Simulation summary

Within r2SCAN, Cd substituting for Cu at the (111) coherent twin boundary in cubic Cu (#225) (remark: not checked against measurements) is found to have an E_seg at the site nearest the fault plane, negative for binding of -0.028 eV.
Within r2SCAN, Re substituting for Hf (ReHf) in monoclinic HfO2 (#14) (N↑ − N↓ equivalent to 2 μB at q = +1 and 3 μB at q = 0) (remark: a lower electronic state was found; the host also self-traps holes; such values missed their lab check) is found to have a full width at half maximum of the emission band at 0 K for hole capture at charge 0 of 0.46 eV.
An N atom (bonded to 2 H and N; donating an H bond to N) of intact adsorbed N2H4 on amorphous Si3N4 with 4.3 NH2 and 4.3 NH per nm² (coverage 0.86 per nm²) was studied in r²SCAN ΔSCF on r²SCAN+rVV10 geometries (remark: not checked against measurements; one small patch, and a learned potential made the glass; the surface is metastable, as it has a lower form), where its N 1s binding energy shift relative to N bonded to 2 H and N in gas-phase N2H4 equals -1.48 eV, its N 1s chemical shift in the initial-state approximation, referenced to nitrogen bonded to 2 H and one N in the free N2H4 molecule equals 0.26 eV and its final-state contribution to the N 1s core-level shift relative to N bonded to 2 H and N in gas-phase N2H4 equals -1.74 eV.
N on O's site in amorphous In-Ga-Zn oxide (In:Ga:Zn = 4:1:1) (at an O site originally bonded to Ga at 2.00 Å, Zn at 2.07 Å, In at 2.27 Å, In at 2.30 Å) was studied in HSE06 (relaxed in HSE06) (remark: a learned potential made the glass; not checked against measurements, and a related check on crystals missed; one site in one model), where its (+1/-1) charge transition level above the VBM equals 2.19 eV.
tetragonal LuZn12 (#139) (structure optimized with r2SCAN) was studied in HSE06 + Boltzmann transport with a constant mean free path (remark: the same calculation in r2SCAN missed its lab check; the mean Hall coefficient's sign depends on the scattering that is assumed), where its ordinary R_H at 295 K (H ∥ a, low-field limit, negative if electron-like) equals -0.827 ×10⁻¹⁰ m³/C, its low-field ordinary Hall coefficient R_H at 295 K for B ∥ c equals 4.32 ×10⁻¹⁰ m³/C and its directionally averaged low-field Hall coefficient R_0 at T = 295 K equals 0.888 ×10⁻¹⁰ m³/C.
isolated Ga atom on a suspended pristine 1H-MoS2 monolayer was studied in RPBE on r²SCAN+rVV10 geometries (remark: the same calculation in r2SCAN+rVV10 missed its lab check), where its −ΔE_ads at the most stable site, relative to the free atom equals 0.76 eV and its ΔE_TS for atom permeation, referenced to the gas-phase atom equals 4.65 eV.
Within ωB97M-V//ωB97X-D3(BJ), the gas-phase dissociation Ir(NMe2)2 → Ir(NMe2) + NMe2 (remark: not checked against measurements) is found to have a bond cleavage energy at 0 K of 3.29 eV.
Within HSE06 on r²SCAN geometries, silicon-doped SnO2 (space group P42/mnm) with 6.25% of the tin substituted (1.7×10²¹ dopant atoms/cm³) (periodic neutral impurities, r2SCAN lattice of the undoped host, spin-orbit coupling neglected) (remark: not checked against measurements) is found to have a host-band free-carrier count per dopant of 0.00, a calculated undoped host band gap of 2.827 eV and an energy separation of filled and empty bands in the doped crystal at the calculated k-points of 2.563 eV.
Within rev-vdW-DF2, a layer of adsorbed CHC on the Si-terminated IrSi(011) slab (axes labelled so that b < a < c) (periodic surface cell of 1.57 square nanometres) (remark: not checked against measurements) is found to have a ΔE_f per adsorbate at 0.6 nm^-2 vs. CH4(g) and H2(g), mean of 3.19 eV, a ΔE_f per adsorbate at 2.5 nm^-2 vs. CH4(g) and H2(g), mean of 3.13 eV and a ΔE_f per adsorbate at 10.2 nm^-2 vs. CH4(g) and H2(g), mean of 3.80 eV.
The reaction Si-H* + aniline → Si-NHPh* + H2 on α-cristobalite SiO2(101) with 4.9 Si-H per nm² (1.63 nm² cell, gas at 10 Pa) was studied in transition-state theory on HSE06-D3(BJ)//r²SCAN+rVV10 (remark: r2SCAN+rVV10 missed its lab check on sticking probabilities), where its Arrhenius parameter E_a for the rate constant from the adsorbed state at 250 °C equals 1.81 eV, its base-10 logarithm of the unimolecular rate constant from the adsorbed state in s⁻¹ at 250 °C equals -5.5, its decadic logarithm of the reverse reaction rate constant, k in s⁻¹, at 250 °C equals -12.0 and its log10 of the reactive uptake coefficient at 250 °C equals -17.8.
D024 TiPt3 (#194) (structure optimized with r2SCAN) was studied in r2SCAN, where its (ρ₀λ)_a, constant mean free path equals 92.4 ×10⁻¹⁶ Ω m², its ρ₀λ product along c (constant mean free path approximation) equals 50.1 ×10⁻¹⁶ Ω m² and its ρ×λ figure of merit (constant mean free path, from the isotropic average of the conductivity tensor) equals 72.1 ×10⁻¹⁶ Ω m².
the gas-phase dissociative electron attachment e⁻ + BO2 → BO⁻ + O was studied in r²SCAN-D4//ωB97X-D3(BJ) (remark: not checked against measurements), where its minimum energy thermochemically required for the reaction at 0 K equals 3.48 eV.
An O atom (bonded to 1 In, 1 Ga and 2 Zn at 1.93 to 2.17 Å) in amorphous InGaZnO_x (In/Ga/Zn molar ratio 5/1/3) (non-defective cell, melt-quench realization 4) was studied in r2SCAN (remark: such values missed their lab check; a learned potential made the glass), where its C_Q(¹⁷O) equals 2.09 MHz and its EFG asymmetry parameter η equals 0.73.
An In atom (with a share of the trapped electrons; neighbours O at 2.15, 2.16, 2.27 and 2.43 Å; nearest metal Zn at 2.94 Å; 1.88 Å from the defect) at an O vacancy (charge 0; the missing O was bonded to 1 In and 2 Zn; nearest metals Zn at 1.9 Å, In at 1.9 Å, Zn at 2.3 Å, Ga at 2.8 Å and Ga at 3.0 Å) in a-InGaZnO4 was studied in r²SCAN ΔSCF (remark: not checked against measurements; a learned potential made the glass), where its core-electron binding energy shift ΔCEBE of In 3d from the In mean in the defect-free film equals -0.52 eV.
Within transition-state theory on rev-vdW-DF2//r²SCAN+rVV10, the etch step (*Si)2(*SiH)SiF + HF(g) + HF(g) → (*Si)(*SiH)SiF2 + *SiH + HF(g) (HF breaking the Si-Si back bond, with a second HF as the proton's relay) on Si(100)-(2×1) passivated with one H per dimer atom (two per dimer) (in-plane supercell area: 1.18 nm2) (remark: r2SCAN+rVV10 missed its lab check on barriers) is found to have a log10 k_ads→TS (s⁻¹) at 25 °C, adsorbed state as reactant of -6.4, a log10 k_ads→TS (s⁻¹) at 250 °C, adsorbed state as reactant of 1.5 and a log10 k_ads→TS (s⁻¹) at 600 °C, adsorbed state as reactant of 5.8.
Within PBEsol, polar orthorhombic (Pca21) HfO2 with La on 6.25% of the cation sites, Gd on 6.25% of the cation sites and compensating vacancies on 3.12% of the O sites (stress-free, one quasi-random Hf28La2Gd2O62 cell) is found to have a mean static relative permittivity at constant strain of 24.8, a static k value along the long a-axis at fixed strain of 21.1, a static dielectric constant along b at fixed strain of 25.4 and a static dielectric tensor component ε_33 at fixed strain, with 3 along the polar axis c of 28.0.